[DD-PBE0 on HSE06 geometries] h-BN, C–Si defect pair (C_N–Si_B), at the measured lattice, charge +1, spin 1/2, about Cs symmetry, nucleus: B with 3 N at 1.44 to 1.46 Å, 2.79 Å from the atom with the most spin: isotropic ¹¹B hyperfine coupling a = -1.61 MHz, axial ¹¹B hyperfine coupling b (A∥ = a + 2b) = 0.58 MHz, quadrupole coupling eQVzz/h of ¹¹B = 3.78 MHz, net spin on the atom (in its Voronoi cell) = 0.008 electrons